DFT results

When the (101) surface plane of HgCuAgGeTe₄ in #82 (alternate slab termination) is calculated with r2SCAN+rVV10, the surface energy per unit area is 0.50 J/m2.
When the (101̄4) surface plane of Lu₃GdO₆ in #146 is calculated with r2SCAN meta-GGA, the surface energy per unit area is 1.57 J/m2.